Computed values

We ran r²SCAN on CaGd2Cu2Al7 (R-3m, no. 166) and found that its net spin moment is 0.00 Bohr magnetons per atom. When Ga3Ge (P4/mmm, no. 123) is calculated with r²SCAN, the average Ga Bader charge is 0.06 e and the average Ge Bader charge is -0.17 e.